Computed values

Calculations on BiSeCl (space group P3m1) with MS0 (remark: doubtful: it includes the strain energy of another functional's geometry) yield an E_f of -0.62 eV atom⁻¹.
Calculations on MgLaZnIn₂ (space group I4̄m2) with r2SCAN+SOC yield a V/N of 24.7 Å³ per atom.